Calculated properties

At the HSE06 level, Ti on Al's site next to Y on Al's site in wurtzite AlN in P63mc (in its lowest form at each charge) (remark: not checked against measurements) shows a lowest eigenvalue of the elastic dipole tensor in charge state 0 (positive for lattice expansion) of 13.4 eV, a middle principal value of the elastic dipole tensor P$_{ij}$ at q = 0 (positive = expands the crystal) of 26.4 eV and a largest principal value of the elastic dipole tensor in charge state 0 (positive for lattice expansion) of 28.1 eV.